Calculated properties

r2SCAN run on Ti4Pt3NiGe4 (P-4m2, No. 115), As substitutional on Ge (4-fold site), on 1 of 16 sublattice sites finished: ΔE_sub = 0.46 eV
r2SCAN run on Sr2MgZn (P4/mmm), (110) surface, 13.7 Å film finished: electronic density of states near the Fermi level (within about 0.2 eV) = 0.827 states/eV per atom